Simulation summary

Task: estimate the MACE-MPA-0+D3(BJ) (machine-learned potential) result for Zr3Si3N8 (P-6).
Answer: mean atomic volume 13.1 Å³/atom